First-principles data

LaCoSi3O9 in P-6c2 by r²SCAN → atomic volume 12.1 Å^3/atom
KSrBi2O6 in Pmn2_1 by r²SCAN → volumetric mass density 7.09 g/cm^3, formation energy with respect to competing phases 13 meV atom⁻¹, crystal binding energy relative to isolated atoms 4.07 eV per atom, DOS(EF) 0.09 per eV per atom
Mo2Ga3B2 in Cmmm by r2SCAN+rVV10 → magnetic moment 0.00 μB/atom
CsScTe2 in P6_3/mmc by the study of doping limits (r2SCAN+rVV10, against HSE06's band edges) → Fermi-level limit for hole doping, measured upward from the top of the valence band -0.76 eV, EC − EF at the n-type doping limit -0.50 eV
Cs2TeI4 in P4/mmm by r2SCAN+rVV10 → formation energy -1.07 eV per atom
KNa3HgO3 in P4/nmm by r²SCAN → magnetic moment 0.00 μB/atom
Rh4Ga3Ge in Im-3m by r²SCAN (remark: the magnetic order is undecided) → magnetic moment 0.04 μB/atom
Na3FeO4 in C2/m by r2SCAN+U (remark: the magnetic order is undecided) → largest atomic magnetic moment 2.84 μB, μ_0M_s 0.45 T, absolute DOS spin polarization at EF 40 %, energy gain of the FM state over the most stable alternative spin configuration 0.0 meV per magnetic atom
La2Ir3Pt in R-3m, (0001) facet, another cut by r²SCAN → surface energy σ 1.61 J/m2
ordered Ga0.5Al0.5P in R3m, (11-20) facet by r2SCAN+rVV10 → semilocal ionisation potential IP = E_vac − EV 5.74 eV, electron affinity Eea calculated with a semilocal XC functional 3.96 eV
TlAg3Te2 in C2/m, (001) facet by r2SCAN+rVV10 → surface energy σ 0.25 J/m2
Ta2N in P-31m by r²SCAN → volumetric mass density 15.67 g/cm^3, formation energy with respect to competing phases -111 meV atom⁻¹, crystal binding energy relative to isolated atoms 7.94 eV per atom, DOS(EF) 0.29 per eV per atom [measured: Ta2N (P63/mmc): cohesive energy = 7.98 eV per atom (atomization enthalpy at 298 K, thermochemical cycle); Ta2N (hexagonal, P63/mmc): density = 15.86 g/cm³ (theoretical density)]